First-principles data

gaseous Ga(SiH3)⁻ (doublet, anion of: (silyl)gallium) was studied in ωB97X-D3(BJ), where its Hirshfeld charge on Ga equals -0.49 e, its silyl Hirshfeld charge equals -0.51 e, its Ga Hirshfeld spin population equals 0.82 and its silyl Hirshfeld spin population equals 0.18.
Within HSE06 hybrid DFT, the point defect Ni(Al) in zinc-blende AlP [F-43m] is found to have a distance between Ni and its nearest neighbor P in the 0 charge state of 2.30 Å, a displacement of Ni from the lattice site in charge state 0 of 0.05 Å, a distance between Ni and its nearest neighbor P in the -1 charge state of 2.31 Å and a displacement of Ni from the lattice site in charge state -1 of 0.12 Å.
Within DFT-LDA, w-Al0.75Sc0.25N:Y with Y at 2.08% of cation sites (fully relaxed, single Al35Sc12YN48 SQS) is found to have a longitudinal acoustic velocity along c (open circuit) of 8.97 km/s.
(cyclopentadienyl)tris(dimethylamido)hafnium adsorbed on a full inhibitor layer of butanethiol (bound by BuSH + OH* → C4H9S* + H2O; 3.3 per nm²) on amorphous HfO2 with 6.7 OH/nm² (slab cell with a surface area of 1.19 nm²) was studied in transition-state theory on HSE06-D3(BJ)//r2SCAN+rVV10 (remark: not checked against measurements; one patch of a glass that a learned potential made; with estimated vibrations), where its molecular desorption activation energy from the local Arrhenius slope at 250 °C equals 0.77 eV, its log10 of the molecular desorption rate constant in s⁻¹ at 150 °C equals 9.9, its log10 of the molecular desorption rate constant in s⁻¹ at 250 °C equals 11.7 and its log10 of the molecular desorption rate constant in s⁻¹ at 350 °C equals 12.9.
Within rev-vdW-DF2//r2SCAN+rVV10, EtOH adsorbed on α-cristobalite SiO2(101) with 2.4 OSiMe3 and 2.4 OH per nm² (coverage 0.61 × 10¹⁴ cm⁻², molecular state) (remark: not checked against measurements; one of several forms of this termination) is found to have an adsorption energy, defined as E(adsorbate/surface) − E(surface) − E(free adsorbate) of -0.74 eV.
Within rev-vdW-DF2 on r2SCAN+rVV10 geometries, the reaction Mg-O + HF → Mg-F + H-O of one molecule with one Mg-O bond in vitreous MgSiO3 (at one 3.05 Å bond picked as typical, with the attacked Mg bonded to 5 O, and the leaving O to 2 Si at angles of 77° and 149° to the bond) (remark: not checked against measurements; a learned potential made the glass; other bonds change too; the search is unsure in glasses with a metal; counted from a lower form of the glass) is found to have a pre-reaction complex (PRC) formation energy from the free gas molecule and the empty glass host of -0.47 eV.
The V(Al)–Cl(O) center in sapphire (Al2O3) (charge -1, spin 1/2, about C1 symmetry, nucleus: Cl with 3 Al at 2.18 to 2.37 Å, part of the defect, 2.63 Å from the atom with the most spin) was studied in DD-PBE0 on HSE06 geometries (remark: the isotropic part lacks core polarization), where its isotropic part of the ³⁵Cl hyperfine interaction equals 40.8 MHz and its anisotropic HFCC b for ³⁵Cl (A∥ = a_iso + 2b) equals 10.8 MHz.
Within HSE06-D3(BJ)//r2SCAN+rVV10, the reaction Ge2H6 → Ge2H5* + H* (with the H going to the surface's N, opening one of the surface's Si-N bonds) on amorphous Si3N4 film surface with NH2 and NH site densities of 4.3 and 4.3 nm⁻², respectively (slab cell with a surface area of 1.16 nm²) (remark: not checked against measurements; its edge-sharing tetrahedra may be unusually reactive; one patch of a glass that a learned potential made; the slab has a lower form) is found to have an E(adsorbed products) − E(separated reactants) of -0.26 eV.
the gas-phase dissociative ionization e⁻ + WO2(OEt)2 → WO2(OEt)⁺ + OEt + 2 e⁻ was studied in PBE0-D3(BJ)//ωB97X-D3(BJ) (remark: not checked against measurements; a structure keeps a stray imaginary mode), where its thermochemical threshold E_th(0 K) equals 13.08 eV.
Within r2SCAN+rVV10, polar orthorhombic HfO2 (space group Pca2_1) with 12.5% of the cations replaced by La and 12.5% by Nb (fully relaxed at zero stress, one Hf24La4Nb4O64 special quasirandom structure, uniform switching path that exchanges the polar and spacer layers) (remark: this method missed its lab check; real films switch at far lower fields) is found to have a homogeneous-switching coercive field from the path's steepest slope, forward of 5.2 MV/cm and an intrinsic E_c from the steepest slope of the path (backward) of 8.5 MV/cm.
OsAl [Pm-3m] (0.2 at.% excess Os) was studied in RPBE + transition-state theory with r2SCAN vibrations (remark: the same calculation in r2SCAN missed its lab check on diffusion in compounds; a lower path may exist; uses lower magnetic states in which it wasn't relaxed), where its Arrhenius activation energy of the Al net-transport diffusion coefficient (not the tracer one) at 300 °C equals 3.50 eV, its log10 of the mass-transport (non-tracer) diffusion coefficient of Al in cm²/s at 100 °C equals -53.8, its log10 of the mass-transport (non-tracer) diffusion coefficient of Al in cm²/s at 300 °C equals -37.3 and its log10 of the mass-transport (non-tracer) diffusion coefficient of Al in cm²/s at 400 °C equals -32.7.
the formation of Co(CH3C(O)CHC(CH2)O)(acac)* and OH* from Co(acac)2* and O* on Co(0001) (acac: acetylacetonate) was studied in rev-vdW-DF2 (remark: the barrier may be too low, as DFT didn't follow the whole path), where its length of the breaking C-H bond in the transition state equals 1.45 Å, its H···O distance in the TS geometry (bond making) equals 1.16 Å, its rigid-slab imaginary frequency at the first-order saddle point, given as a positive number equals 1068 cm^-1, its Bader charge on the adsorbate in the transition state (net) equals -1.97 e and its zero-point energy contribution to the forward activation barrier equals -0.14 eV.
Within scalar-relativistic ωB97M-V, the P–Se pair (neutral atoms, isolated) (classical trajectories on the repulsive branch of the lowest potential curve found, at the stated c.m. energy) (remark: not checked against measurements) is found to have a diffusion cross section at 100 eV of 3.58 Å², a diffusion cross section at 300 eV of 2.05 Å², a diffusion cross section at 1000 eV of 1.02 Å² and a diffusion cross section at 3000 eV of 0.479 Å².
Within HSE06-D3(BJ)//r2SCAN+rVV10, the reaction Cl* + PH3 → PH2* + HCl on Cl-passivated Si(100)-2×1 with each dimer atom bonded to one Cl (slab cell with a surface area of 1.18 nm²) (remark: not checked against measurements; the gaseous product is hardly bound there) is found to have an E(adsorbed products) − E(separated reactants) of 0.58 eV.
the gas-phase dissociative ionization e⁻ + B(O)Me → BMe + O⁺ + 2 e⁻ was studied in B2GP-PLYP-D3(BJ)//ωB97X-D3(BJ) (remark: not checked against measurements), where its thermochemical threshold E_th(0 K) equals 22.96 eV.
w-AlN:In with In at 16.7% of cation sites ((0001) growth plane, +3% biaxial strain, disorder represented by a single quasi-random Al40In8N48 supercell) was studied in r2SCAN+rVV10 (remark: not checked against measurements), where its basal-plane static dielectric constant at fixed strain equals 9.07 and its static dielectric tensor component ε_33 at fixed strain equals 10.46.
Within RPBE//r2SCAN+rVV10, the reaction SiH4(g) → SiH3* + H* (dissociative adsorption; SiH3 goes to the N atom and H to the Ga atom) at two bonded surface atoms (bare Ga and bare N) on clean (11-20) surface of GaN (lateral cell area of 1.14 nm²) (remark: r2SCAN+rVV10 missed its lab check on barriers) is found to have a transition-state energy relative to the adsorbed state of 0.39 eV, an energy of the transition state above the separated reactants of 0.51 eV, a reverse barrier of 1.43 eV and an overall kinetic barrier (largest cumulative energy climb between any state and a later one) of 0.51 eV.
Within scalar-relativistic ωB97M-V, the Li–C pair (neutral atoms, isolated) (lowest electronic state found, head-on collision, vs. center-of-mass energy) (remark: not checked against measurements) is found to have a distance of closest approach at 1000 eV of 0.1349 Å and a distance of closest approach at 3000 eV of 0.0615 Å.
Within PBEsol on r2SCAN+rVV10 geometries, Sc/Nb-substituted CaTiO3 in the perovskite structure (1 Ti-site Sc and 1 Ti-site Nb per 8 f.u.) (zero-stress geometry in P1, lowest-energy atomic arrangement found, axes chosen so that a_pc ≤ b_pc ≤ c_pc) (remark: not checked against measurements) is found to have a site-averaged aa component of the O Born effective charge tensor of -3.01 e, a mean Born charge of oxygen in the b direction of -3.00 e and an average Born effective charge of O along the c axis of -2.96 e.
the aqueous cleavage of the Si-N bond of Si(OH)-NH at a corner of the cage Si4(NH)6, whose other corners bear H (a cluster model of silicon nitride) by acid hydrolysis with H3O⁺ (extra explicit waters: 3, etchant: 1 M, mechanism: associative) was studied in ωB97M-V/SMD//B3LYP-D4 (remark: this method missed its lab check; ωB97M-V's Si-N barriers are far below those from measured etch rates), where its ΔG‡ at 25 °C (maximum rise in G from the reactants or any prior minimum) equals 19.0 kJ mol⁻¹ and its log10(k_Eyring/s⁻¹) per bond at 25 °C with 1 mol/L etchant equals 9.5.
A C atom (bonded to H, 2 C and Ru, and to 2 Ru of the surface) of intact adsorbed (benzene)(1,3-cyclohexadiene)ruthenium on bare Ru(0001) (coverage 0.99 per nm²) was studied in PBEsol ΔSCF on r2SCAN+rVV10 geometries (remark: its lab check passed, but had no case like this; partly dissociated, with a bond stretched by over 18%; at best metastable, as a reacted form is lower), where its C 1s core-level binding energy (CLBE, Fermi-level reference, aligned to one measured peak) equals 284.83 eV.
the gas-phase dissociative ionization e⁻ + InMeF → InF + CH3⁺ + 2 e⁻ was studied in CCSD(T)//ωB97X-D3(BJ) (remark: not checked against measurements), where its thermochemical threshold E_th(0 K) equals 10.24 eV.
Within optB88-vdW//rev-vdW-DF2, CH2NC(CH3)NCH_ad → CH2NC(CH3)NC_ad + H_ad on δ-Ni2Si (100) (Ni-terminated, axes b < a < c) (remark: not checked against measurements) is found to have an energy change of the surface reaction, each species adsorbed on its own of 0.25 eV.
An In atom (bonded to 5 O; 3.12 Å from the defect) at an O vacancy holding two H (charge +2; as one H on metal and a hydroxyl; the missing O was bonded to 1 In and 3 Zn; nearest metals Zn at 1.9 Å, In at 1.9 Å, Zn at 2.0 Å, Zn at 3.1 Å and Zn at 3.2 Å) in amorphous InGaZnO4 of low density (4.75 g/cm³) was studied in LAK on r2SCAN geometries (remark: such values missed their lab check, which had only other elements; a learned potential made the glass), where its quadrupole coupling constant C_Q of ¹¹⁵In equals 130 MHz.
Within RPBE ΔSCF on r2SCAN+rVV10 geometries, a C atom (bonded to 2 H, O and C) of intact adsorbed EtOH on (2×2) phase of fcc-site O on Ir(111) at 1/4 ML coverage (coverage 0.98 × 10¹⁴ cm⁻²) (remark: not checked against measurements) is found to have a core-level C 1s binding-energy shift (relative to C bonded to 2 H, O and C in gaseous EtOH, after adding the adsorbate-free surface's work function) of -0.74 eV.
gaseous [In(OiPr)]2 was studied in PBE0-D3(BJ), where its closest In-O separation between the central atom and its ligands equals 2.215 Å, its longest In–O coordination distance at the In center equals 2.233 Å, its central In atomic charge from intrinsic atomic orbitals equals 0.44 e, its QTAIM charge on the central In equals 0.72 e and its r(M···M) between the two central atoms equals 3.589 Å.
the gas-phase dissociative ionization e⁻ + EtCOMe → CH3CH2C(O)CH2 + H⁺ + 2 e⁻ (parent molecule: 2-butanone) was studied in CCSD(T)//ωB97X-D3(BJ), where its thermochemical threshold E_th(0 K) equals 17.71 eV.
the gas-phase dissociation SnCl3(StBu) → SnCl3 + StBu was studied in B2GP-PLYP-D3(BJ)//ωB97X-D3(BJ) (remark: not checked against measurements), where its D_0 equals 2.88 eV.
Within rev-vdW-DF2, Cl in place of one Ti atom 1.3 Å below the Al-terminated Al3Ti(110) surface (Cl relaxes off the site) (remark: this method missed its lab check on pure metals; metastable, as the impurity lies lower away from the site) is found to have a substitution energy of Cl for Ti (Cl referenced to gas-phase HCl minus ½ H2, Ti to solid Ti) of 1.38 eV and an impurity segregation energy, E(this site) − E(same site type 4.0 Å deep) of -1.43 eV.
SiH(CH3)2* → Si(CH3)2* + H* on Ni(111) was studied in optB88-vdW//rev-vdW-DF2 (remark: not checked against measurements), where its energy change of the surface reaction, each species adsorbed on its own equals -0.22 eV.
Within RPBE, Ti at the Cu Σ3 (111)[1-10] symmetric tilt GB (fcc) (0.66 nm² per solute atom) (remark: the same calculation in r2SCAN missed its lab check) is found to have a segregation energy at the most stable site, relative to a substitutional site in bulk Cu (negative = favorable segregation) of 0.01 eV.
Within scalar-relativistic ωB97M-V, an isolated pair of neutral Tc and I atoms (lowest electronic state found, relative to the separate atoms) (remark: not checked against measurements) is found to have an interatomic potential energy U(r) at r = 2.4 Å of -2.671 eV.